With LAK on r2SCAN geometries, we obtain for an In atom (neighbours O at 2.06, 2.13, 2.16 and 2.20 Å; H at 1.85 Å; nearest metal Zn at 3.10 Å; 1.85 Å from the defect) at an O vacancy holding one H (charge -1; as H on metal; the missing O was bonded to 4 In; nearest metals In at 1.8 Å, In at 1.9 Å, In at 2.1 Å, In at 2.8 Å and Ga at 3.7 Å) in amorphous In-Ga-Zn oxide (In:Ga:Zn = 5:1:3) (remark: such values missed their lab check, which had only other elements; a learned potential made the glass; it may ionize in a larger cell; metals trap two of the electrons, and in HSE06 such forms are almost never as stable as charge +1) a quadrupole coupling C_Q of ¹¹⁵In of 142 MHz and a field-gradient asymmetry η of 0.58.
With r2SCAN, we obtain for an In atom (neighbours O at 2.12, 2.12, 2.17, 2.18 and 2.44 Å; H at 1.93 Å; nearest metal Ga at 3.06 Å; 1.93 Å from the defect) at interstitial H (charge -1; as H on metal; nearest metals In at 1.9 Å, In at 1.9 Å, Ga at 2.3 Å, In at 3.2 Å and Ga at 3.3 Å) in amorphous oxide of In and Ga in the atomic ratio 2:1 (remark: such values missed their lab check, which had only other elements; a learned potential made the glass; usually not the lowest form at this charge) a quadrupole coupling C_Q of ¹¹⁵In of 207 MHz and a field-gradient asymmetry η of 0.73.
With HSE06 on r2SCAN geometries, we obtain for an In atom (bonded to 5 O; 3.96 Å from the defect) at an O vacancy with one H 3.9 Å away (charge -1; as H on metal; the missing O was bonded to 2 Ga and 1 Zn; the metals nearest to the vacant site are Ga at 1.3 Å, Ga at 2.1 Å, In at 2.1 Å, Ga at 3.3 Å and Ga at 3.4 Å) in amorphous In-Ga-Zn oxide (In:Ga:Zn = 1:2:1) (remark: such values missed their lab check, which had only other elements; a learned potential made the glass; metals trap two of the electrons, and in HSE06 such forms are almost never as stable as charge +1) a quadrupole coupling C_Q of ¹¹⁵In of 307 MHz.
With r2SCAN with semicore states, we obtain for an In atom (bonded to 6 O at 2.08 to 2.36 Å) in amorphous oxide of In and Zn in the atomic ratio 1:5 (defect-free, melt-quenched sample 5) (remark: such values missed their lab check, which had only other elements; a learned potential made the glass) a quadrupole coupling C_Q of ¹¹⁵In of 208 MHz.